Calculated properties

1. Sr3AgIn in Cmcm, (001) surface, 11.3 Å film: r2SCAN meta-GGA computed energy band gap 0.0 eV
2. Al6CoCu2Rh in P3m1: PET-OMat-S (machine-learned potential) incompressibility 118 GPa
3. As4Ga3In2Sb in I-4m2: HSE06 hybrid DFT computed maximum bandgap in the neighbourhood of the Fermi energy 0.424 eV, computed energy gap between occupied and unoccupied states 0.424 eV
4. aluminum monophosphide in P4_2/mnm, Se dopant on a P site (Se(P)), substitution level 1/32: r2SCAN meta-GGA (remark: doubtful) substitutional energy 0.8 eV
5. PdSi2P3 in Imm2: WC electronic density of states near the Fermi level (within about 0.4 eV) 0.154 states/eV per atom
6. dilithium metasilicate in Cmc2_1, neutral vacant Si site (Va(Si)), calculated in a cell of 36 atoms: DFT-LDA total magnetic moment per cell 2 μ_B, maximum local spin moment 0.516 μ_B
7. LaPdRuSi2 in I-4m2, (100) surface plane, d_slab = 12.3 Å: MGGAC electronic density of states near the Fermi level (within about 0.2 eV) 0.421 states/eV per atom
8. Au2InSb in R-3m, (11-20) surface plane, d_slab = 4.2 Å: PET-OMAD-S (machine-learned potential) specific surface energy 0.6 J/m^2